Calculated properties

r²SCAN run on Zr4TiCo [P4/mcc] finished: ρλ product along the least favorable axis = 28.0 ×10⁻¹⁶ Ω m²
r²SCAN run on SrCa3Au [P21/m] finished: ρλ product along the least favorable axis = 33.5 ×10⁻¹⁶ Ω m²
r²SCAN shifted to the HSE06 gap run on ZnGa2SiAs4 [I-42m] finished: refractive index extrapolated to infinite wavelength = 3.23, high-frequency dielectric constant ε∞ = 10.4, refractive index at 589 nm = 3.75, long-wavelength refractive-index anisotropy = 0.014, birefringence (λ = 589 nm) = 0.051, absorption threshold for vertical transitions at α = 1 μm⁻¹ = 1.78 eV
r²SCAN run on KNa2ZrF8 [P2/m] finished: average volume per atom = 15 Å^3/atom
r²SCAN run on Fe2TaSn [Fm-3m] finished: C11 = 272 GPa, C12 = 116 GPa, C44 = 115 GPa
r²SCAN shifted to the HSE06 gap run on Na3Ag3CdCl8 [R-3m] finished: absorption threshold for vertical transitions at α = 1 μm⁻¹ = 5.01 eV, calculated blueshift of the absorption onset from the bandgap = 0.86 eV, absorption threshold for vertical transitions at α = 10 μm⁻¹ = 6.05 eV, direct optical absorption coefficient α at λ = 589 nm = 0.00 per μm, ideal solar cell efficiency for a 0.5 μm thick absorber with direct absorption only = 0.0 %
r²SCAN run on V2Ru5Si [Pbam] finished: nearest-neighbour bond length d(Ru–Si) = 2.43 Å, nearest-neighbour bond length d(V–Ru) = 2.49 Å
r²SCAN run on MgZnGa2 [Cmcm] finished: 3d orbital population per Zn atom (occupied states) = 9.9, band center ε_3d − EF of occupied Zn states = -8.03 eV, 4s orbital population per Ga atom (occupied states) = 1.4, band center ε_4s − EF of occupied Ga states = -6.56 eV, 4p orbital population per Ga atom (occupied states) = 2.8, band center ε_4p − EF of occupied Ga states = -3.71 eV
r²SCAN+rVV10 run on K4BeAs2 [R-3m] finished: modulus of rigidity = 8.1 GPa, modulus of elasticity in tension = 21.2 GPa, Poisson's ratio (μ) = 0.31, ρ = 2.22 g cm⁻³, bulk modulus = 18.2 GPa, universal elastic anisotropy index = 2.4
r²SCAN+U run on PbBi2NiO6 [R3] finished: magnetic moment = 0.0 μ_B/atom
r²SCAN run on NbW2Mo [Fm-3m] finished: perceptual lightness L* = 80, CIELAB a* = 2, CIE b* = 2, colour coordinate C* (CIELAB) = 2
r²SCAN run on Ag5GaSn [C2/c] finished: 5s orbital population per Sn atom (occupied states) = 1.6, band center ε_5s − EF of occupied Sn states = -7.49 eV, 5p orbital population per Sn atom (occupied states) = 3.1, band center ε_5p − EF of occupied Sn states = -3.28 eV
r²SCAN run on Y4As3S [I4/mmm] finished: incompressibility = 86 GPa
r²SCAN run on Sc5IrAu4 [P4/mmm] finished: modulus of rigidity = 38.3 GPa, modulus of elasticity in tension = 104 GPa, Poisson's ratio (μ) = 0.36, ρ = 10.6 g cm⁻³, bulk modulus = 126 GPa, universal elastic anisotropy index = 1.3
r²SCAN run on ZnSnTeO6 [P321] finished: basal-plane hole effective mass = 8.5 m₀, effective hole mass along the crystallographic c axis = 3.0 m₀
r²SCAN run on NaMoO3F [P2_1/m] finished: 4d orbital population per Mo atom (occupied states) = 3.3, DOS-weighted average of E − E_VBM over occupied Mo 4d states = -3.69 eV, 2p orbital population per O atom (occupied states) = 4.7, DOS-weighted average of E − E_VBM over occupied O 2p states = -1.98 eV, 2p orbital population per F atom (occupied states) = 5.7, DOS-weighted average of E − E_VBM over occupied F 2p states = -2.09 eV